{"formula": "BaMg2Sb2 (10-11)/BiFeO3 (11-20)", "xc": "r2SCAN+rVV10", "work of separation [J/m²]": 1.14, "shortest nearest-neighbor distance across the interface [Å]": 1.94, "interface dipole potential step ΔV [eV]": 0.229}
{"formula": "HfTe5 (010)/Bi4O7 (100), coincidence cell 2", "xc": "r2SCAN+rVV10", "remark": "this method failed a lab check: work of separation", "work of separation [J/m²]": 0.247}
{"formula": "MoGe2 (101)/Ta2O5 (110)", "xc": "r2SCAN+rVV10", "remark": "this method failed a lab check: work of separation", "work of separation [J/m²]": 1.39}
{"formula": "strontium scandium oxide Sr2ScO3", "sg": "Immm", "xc": "r2SCAN meta-GGA", "remark": "the crystal is unstable", "−ΔE for reaction with Mg(s) [eV per Mg atom]": 1.43}
{"formula": "Pm-3m MgAu(110) on Pm-3m MgAg(110)", "xc": "r2SCAN+rVV10", "work of separation [J/m²]": 2.20, "shortest nearest-neighbor distance across the interface [Å]": 2.76, "contact potential Vc [eV]": 0.00783}
{"formula": "Fm-3m TiN(100) on R-3 CaPdF6(01-12)", "xc": "r2SCAN+rVV10 with HSE06 band edges", "remark": "this method failed a lab check: a barrier's change between two metals on one substrate", "Schottky barrier height for electrons [eV]": 0.660, "Schottky barrier height for holes [eV]": 3.77}
{"formula": "Al3Ir on amorphous HfO2", "xc": "r2SCAN meta-GGA", "remark": "a learned potential made the glass", "separated-electrode WF [eV]": 4.11, "unrelaxed interfacial separation energy per unit area [J/m²]": 2.18}
{"formula": "β-Al0.25Ga1.75O3/β-Al1.25Ga0.75O3 heterostructure grown on β-Al0.25Ga1.75O3(010)", "xc": "a dielectric-dependent hybrid with spin–orbit coupling", "remark": "this method failed a lab check: barrier for holes", "valence band offset of the first layer with respect to the second layer [eV]": 0.103}